First-principles data

An interstitial Ag atom in wurtzite gallium mononitride in P63mc (charge +2, spin 1/2, about Cs symmetry, nucleus: Ga with 4 N at 1.85 to 2.11 Å, 1 Ag at 2.35 Å and 3 Ga at 2.58 to 2.67 Å, part of the defect, 3.54 Å from the atom with the most spin) was studied in PBEsol on HSE06 geometries (remark: the isotropic part lacks core polarization), where its ⁶⁹Ga isotropic hyperfine coupling equals 26.1 MHz and its axial hyperfine coupling constant b of ⁶⁹Ga (with A∥ = a + 2b) equals 0.56 MHz.